Calculated properties

Formula & Method & Remark & Result \\
\hline
the reaction CH4* → CH3* + H* on Mo(110) & harmonic transition-state theory on RPBE//rev-vdW-DF2 & - & lg(k_fwd/s⁻¹) at 200 °C 0.2; lg(k_fwd/s⁻¹) at 300 °C 1.8; lg(k_fwd/s⁻¹) at 400 °C 3.0; log10 of the reverse rate constant in s⁻¹ at 300 °C, per site at unit coverages 1.3; log₁₀ of the surface reaction probability per collision from the gas phase at 300 °C -11.2 \\
surface step Ru(C2H5)* + O* → Ru(C2H4)* + OH* on the (10-15) face of ruthenium & harmonic transition-state theory on r²SCAN+rVV10//rev-vdW-DF2 & the same calculation in rev-vdW-DF2 missed its lab check on barriers & log10 of the forward reaction rate per site in s⁻¹ at unit coverages and 200 °C -1.7; log10 of the forward reaction rate per site in s⁻¹ at unit coverages and 300 °C 0.9; log10 of the forward reaction rate per site in s⁻¹ at unit coverages and 400 °C 2.8; log10 of the reverse rate constant in s⁻¹ at 300 °C, per site at unit coverages 0.5 \\
ring cleavage of surface-bound cyclo[CCCCHCHCH] to give the open-chain species CCHCHCHCC* on Ir(111) & harmonic transition-state theory on r²SCAN+rVV10//rev-vdW-DF2 & the same calculation in rev-vdW-DF2 missed its lab check on barriers & lg(k_fwd/s⁻¹) at 200 °C 3.6; lg(k_fwd/s⁻¹) at 300 °C 5.3; lg(k_fwd/s⁻¹) at 400 °C 6.5; log10(k_rev/s⁻¹) at 300 °C -2.7 \\
H loss from cyclo[CCHCH(O)CHCHCH]* to the surface, giving cyclo[CCCH(O)CHCHCH]* + H*, on Rh(211) & harmonic transition-state theory on optB88-vdW//rev-vdW-DF2 & the same calculation in rev-vdW-DF2 missed its lab check on barriers & lg(k_fwd/s⁻¹) at 200 °C 10.7; lg(k_fwd/s⁻¹) at 300 °C 11.2; lg(k_fwd/s⁻¹) at 400 °C 11.5; log10 of the reverse rate constant in s⁻¹ at 300 °C, per site at unit coverages 7.2 \\